Simulation summary

## VCrNiPt [Pmmm]
r²SCAN results
density of states at the Fermi level with spin-orbit coupling: 0.75 per eV per atom
SOC-corrected cohesive energy: 4.79 eV per atom

## SrIrSn2 [P21/m]
r²SCAN results
reflectivity for light of wavelength 450 nm: 37 %
reflectivity for light of wavelength 550 nm: 45 %
reflectivity for light of wavelength 633 nm: 51 %
reflectivity for light of wavelength 650 nm: 51 %

## Sc8C3O4N [R-3m]
r²SCAN results
volume per atom: 11.7 Å^3/atom

## Mg2TiIr3 [Cmmm], 193Ir Mössbauer spectrum
r²SCAN results
average isomer shift relative to Ir metal: 0.36 mm/s

## CsRb3I4 [Cmmm]
r2SCAN+rVV10 results
formation energy per atom: -1.72 eV per atom

## Cs2CrCl4 [Cmce]
r2SCAN+U+rVV10 results
volume per atom: 31.2 Å^3/atom

## Na3PaSn2Te6 [C2/m]
r2SCAN+rVV10 shifted to the HSE06 gap results
computed optical absorption onset relative to Eg: 0.34 eV
direct optical absorption onset E_onset at 10 μm⁻¹: 1.97 eV
direct absorption coefficient at 589 nm: 17 per μm
ideal solar cell efficiency η (thickness L = 0.5 μm, direct absorption): 22.7 %

## C5H9NO2PbS [P21]
r2SCAN+rVV10 results
⟨q_Bader⟩(N): -1.17 e
⟨q_Bader⟩(H): 0.12 e
⟨q_Bader⟩(Pb): 1.23 e
⟨q_Bader⟩(C): 0.40 e
⟨q_Bader⟩(O): -1.27 e
⟨q_Bader⟩(S): -0.57 e

## LaIr2Si2 [I4/mmm]
r²SCAN results
remark: metallic, and in good metals electrons carry most of the heat
ratio of bulk modulus to shear modulus: 1.44
longitudinal wave speed cL: 5.25 km s⁻¹
transverse acoustic velocity: 3.15 km s⁻¹
Debye-averaged speed of sound: 3.49 km s⁻¹
θD: 399 K
minimal lattice thermal conductivity (k_min): 0.95 W/(m·K)

## HfRhPdGa [I-4m2]
r²SCAN results
per-atom electron population of the occupied Hf(5d) states: 2.9
hafnium 5d band centre (filled states only, Fermi level at zero): -3.33 eV
per-atom electron population of the occupied Rh(4d) states: 8.3
rhodium 4d band centre (filled states only, Fermi level at zero): -3.06 eV
per-atom electron population of the occupied Pd(4d) states: 9.2
palladium 4d band centre (filled states only, Fermi level at zero): -4.23 eV

## Y2Ag2Al3 [Cmcm]
r²SCAN results
width of the photon-energy range with hyperbolic dispersion: 0.00 eV
mean ε2 over 800–2500 nm (interband only, no Drude term): 32

## Ba2AuGa4Ge3 [P-4m2]
r²SCAN results
per-atom electron population of the occupied Ga(4p) states: 2.2
gallium 4p band centre (filled states only, Fermi level at zero): -3.81 eV
per-atom electron population of the occupied Ge(4s) states: 1.4
germanium 4s band centre (filled states only, Fermi level at zero): -8.60 eV
per-atom electron population of the occupied Ge(4p) states: 3.0
germanium 4p band centre (filled states only, Fermi level at zero): -3.37 eV

## Ca3NiPd6Pt2 [R-3m]
r²SCAN results
formation energy per atom: -0.53 eV per atom

## W5Mo [C2/m]
r²SCAN results
distance between the nearest tungsten and molybdenum atoms: 2.74 angstrom
shortest W–W distance: 2.74 angstrom

## MoPt3 [I4/mmm]
r²SCAN results
(ρλ)_max (worst transport axis): 15.3 ×10⁻¹⁶ Ω m²
transport spin polarization: 15 %

## Ba2RhPdIn6 [Immm]
r²SCAN results
volume-specific absorption cross-section σ_abs/V of a small sphere in H₂O (400–700 nm): 18 μm²/μm³
volume-specific absorption cross-section σ_abs/V of a small sphere in H₂O (700–1350 nm): 3.8 μm²/μm³

## Rb2GdIrO6 [Fm-3m]
r²SCAN results
distance between the nearest iridium and oxygen atoms: 1.90 angstrom
distance between the nearest gadolinium and oxygen atoms: 2.29 angstrom
distance between the nearest rubidium and oxygen atoms: 2.97 angstrom

## Ca2NiZn7 [P-4m2]
r²SCAN results
CIELAB lightness L*: 88
redness (a*): 0.00
CIELAB b*: 2
colour coordinate C* (CIELAB): 2

## RuNb3S6 [P6322]
r²SCAN results
N_4d(EF) of Ru in states/(eV·Ru atom): 0.74
N_4d(EF) of Nb in states/(eV·Nb atom): 0.33
N_3p(EF) of S in states/(eV·S atom): 0.11

## Cu2U3S7 [P63]
r²SCAN results
magnetic moment: 0.50 μ_B/atom

## Hf4NiIr3 [I4/mmm]
r²SCAN results
distance between the nearest hafnium and iridium atoms: 2.72 angstrom
distance between the nearest hafnium and nickel atoms: 2.80 angstrom

## Sr2Au4InSn3 [P-4m2]
r²SCAN results
zz component of the Sr electric-field-gradient tensor in its principal axis system: 1.61 ×10²¹ V/m²
asymmetry parameter of the electric field gradient at Sr: 0.41
magnitude of e²qQ/h at the Sr site: 11.9 MHz
highest nuclear quadrupole resonance frequency of strontium: 1.95 MHz
zz component of the In electric-field-gradient tensor in its principal axis system: -6.64 ×10²¹ V/m²
asymmetry parameter of the electric field gradient at In: 0.00

## AgCrSnCl6 [P312]
r2SCAN+U+rVV10 results
volume per atom: 24.6 Å^3/atom

## Ba3Pd3Ga [C2/m]
r²SCAN results
volume per atom: 29.4 Å^3/atom

## MgZnGa2 [Cmcm]
r²SCAN results
distance between the nearest zinc and gallium atoms: 2.56 angstrom
distance between the nearest magnesium and zinc atoms: 2.91 angstrom

## BaAgAuSe2 [Cmme]
r2SCAN+rVV10 results
stiffness coefficient c11: 74.3 GPa
stiffness coefficient c12: 30.3 GPa
stiffness coefficient c13: 35.0 GPa
stiffness coefficient c22: 105 GPa
stiffness coefficient c23: 57.2 GPa
stiffness coefficient c33: 77.3 GPa

## Ba2Ti3O8 [C2/m]
r2SCAN+SOC results
valence-band spin splitting Δv: 0.00 meV
α (VB spin splitting): 0.00 eV Å
energy separation of the spin-split conduction bands: 0.00 meV
conduction-band spin-splitting coefficient α: 0.00 eV Å

## Ti8Rh3Pd [P4/mmm]
r²SCAN results
K0: 167 GPa

## Zr6PdIn [Pm-3]
r²SCAN results
magnetic moment at the Zr site: 0.03 μ_B

## Ca2YWO6 [P21/c]
r2SCAN+U results
Nv at 300 K: 5.8e+19 cm^-3
energy separation to the next valence band of the same spin: 0.11 eV
absolute VBM↑–VBM↓ separation: 2.52 eV

## Mg5Pt4Zn4 [I4/m]
r²SCAN results
reflectivity for light of wavelength 450 nm: 63 %
reflectivity for light of wavelength 550 nm: 66 %
reflectivity for light of wavelength 633 nm: 72 %
reflectivity for light of wavelength 650 nm: 73 %

## NiAs-type niobium monosulfide
r²SCAN results
N_4d(EF) of Nb in states/(eV·Nb atom): 1.14
N_3p(EF) of S in states/(eV·S atom): 0.13